Computed values

Formula	Symmetry	Case	Functional	Remark	γ_surf [J/m^2]
Hf2Ge(100) surface	I4/mcm, #140	d_slab = 13.1 Å	DFT (PBEsol)	-	2.63
Ca4In2O	I41/amd	(001) surface, 13.7 Å film	BEEF-vdW	doubtful: it includes the strain energy of another functional's geometry	0.68
AgPt5Mg6(001) surface	P2/m, #10	d_slab = 13.7 Å	r2SCAN+D3(BJ)	-	1.66
AuSrP(001) surface	P213, #198	d_slab = 9.8 Å	HISS	doubtful: it includes the strain energy of another functional's geometry	0.80
Zr3Ta2C5	C2/m	(100) surface, 9.3 Å film	r2SCAN+SOC	doubtful: it includes the strain energy of another functional's geometry	4.26
CaInClBr2	Cmcm	(110) surface, 12.2 Å film	DFT (PBEsol)	-	0.26
BaZrF6	Cmme	(110) surface, 9.5 Å film	hybrid DFT (HSE06)	-	0.27
Ni3Mg2As(10-10) surface	P63/mmc, #194	d_slab = 12.9 Å	DFT (r2SCAN)	-	1.61
Rh5Hf4Sc(110) surface	P4/mmm, #123	d_slab = 4.6 Å	HISS	doubtful: it includes the strain energy of another functional's geometry	1.57
CdAgNaSe2(11-20) surface	P3m1, #156	d_slab = 6.5 Å	vdW-DF-cx	doubtful: it includes the strain energy of another functional's geometry	0.52
CuS2	R-3m	(11-20) surface, 12.7 Å film	vdW-DF-C09	doubtful: it includes the strain energy of another functional's geometry	0.81
AgCu2Al2	P4/mbm	(100) surface, 3.6 Å film	DFT (r2SCAN)	-	1.15
Ti2HfGeO8(001) surface	Immm, #71	d_slab = 9.8 Å	r2SCAN+D3(BJ)-ATM	-	1.08
Cu4Au2Pt3(100) surface	C2/m, #12	d_slab = 8.0 Å	r2SCAN+rVV10	doubtful: it includes the strain energy of another functional's geometry	2.03
NiTe(11-20) surface	R3m, #160	d_slab = 5.2 Å	hybrid DFT (HSE06)	doubtful: it includes the strain energy of another functional's geometry	0.41
AlIn8(100) surface	I4/mmm, #139	d_slab = 10.1 Å	DFT (r2SCAN)	-	0.37
Ni2PdP(010) surface	Cmcm, #63	d_slab = 8.3 Å	PET-OMat-S (machine-learned potential)	-	1.46
Zr2WSi2	P4/mbm	(100) surface, 6.7 Å film	PET-OMat-S (machine-learned potential)	-	2.38
NiPdK2H6(11-20) surface	P-3m1, #164	d_slab = 11.2 Å	hybrid DFT (HSE06)	doubtful: it includes the strain energy of another functional's geometry	0.33
ordered Sc0.2In0.8N(100) surface	I4/m, #87	d_slab = 10.9 Å	MACE-MPA-0 (machine-learned potential)	-	1.02
Pd5Se2(001) surface	C2/c, #15	d_slab = 10.9 Å	r2SCAN+SOC	doubtful: it includes the strain energy of another functional's geometry	0.79
CoPtCu4	P-3m1	(10-10) surface, 4.5 Å film	HSE12s	doubtful: it includes the strain energy of another functional's geometry	1.56
marcasite-type NiSe2(100) surface	Pnnm, #58	d_slab = 12.1 Å	HISS+SOC	doubtful: it includes the strain energy of another functional's geometry	0.69
CdLiCsO2(010) surface	P-1, #2	d_slab = 5.6 Å	r2SCAN+D4	doubtful: it includes the strain energy of another functional's geometry	0.63